Simulation summary

Calculations on LaBN2 (space group P21, No. 4) with r²SCAN+rVV10 yield a bulk modulus of 127 GPa. Calculations on vanadyl molybdate (VMoO5) (space group P4/n, No. 85) with r²SCAN yield a bulk modulus of 30 GPa. Calculations on La4SbO3SeF (space group P2, No. 3) with r²SCAN yield a bulk modulus of 77 GPa. With r²SCAN+rVV10, we obtain for Ba2CuBi (space group Fm-3m) a bulk modulus of 31 GPa. With r²SCAN, we obtain for CaThTa2O8 (space group C2) a bulk modulus of 142 GPa. Calculations on Hf3Mn (space group Cmcm) with r²SCAN yield a bulk modulus of 103 GPa. Calculations on BaGeSi (space group I41md, No. 109) with r²SCAN yield a bulk modulus of 46 GPa. Calculations on Mg5SiSb2 (space group R-3m, No. 166) with r²SCAN+rVV10 yield a bulk modulus of 51 GPa. Calculations on Ni6GeSi (space group Fm-3m, No. 225) with r²SCAN yield a bulk modulus of 228 GPa. With r²SCAN, we obtain for Zr3O (space group R-3c) a bulk modulus of 139 GPa. With r²SCAN, we obtain for Ga2BeO4 (space group I-4, No. 82) a bulk modulus of 127 GPa. With r²SCAN, we obtain for Zr3BN (space group Cmcm) a bulk modulus of 175 GPa. Calculations on SnCaRb2Te4 (space group I-42m, No. 121) with r²SCAN+rVV10 yield a bulk modulus of 19 GPa. With r²SCAN+rVV10, we obtain for dilanthanum trisulfide (La2S3) (space group Pnma, No. 62) a bulk modulus of 77 GPa. Calculations on LiC5 (space group C2/m, No. 12) with r²SCAN yield a bulk modulus of 162 GPa. Calculations on Sb2TeS2 (space group Pnma, No. 62) with r²SCAN+D4 yield a bulk modulus of 17 GPa. Calculations on indium antimony telluride (In3SbTe2) (space group Immm, No. 71) with r²SCAN+rVV10 yield a bulk modulus of 53 GPa. Calculations on GeTeO5 (space group P-1) with r²SCAN yield a bulk modulus of 67 GPa. With r²SCAN, we obtain for Cd4AgP11 (space group F-43m, No. 216) a bulk modulus of 57 GPa. With r²SCAN, we obtain for Nb2TiZrO6N2 (space group P-1, No. 2) a bulk modulus of 203 GPa. With GGA-PBEsol, we obtain for Zn2PrN2 (space group P-3m1, No. 164) a bulk modulus of 145 GPa. Calculations on CrPtCuO4 (space group P4122, No. 91) with r²SCAN+U yield a bulk modulus of 172 GPa. Calculations on Ag3Cs7 (space group P-3m1, No. 164) with GGA-PBEsol yield a bulk modulus of 5 GPa. Calculations on SnAuPtMg2Sb (space group R3m, No. 160) with GGA-PBEsol yield a bulk modulus of 88 GPa.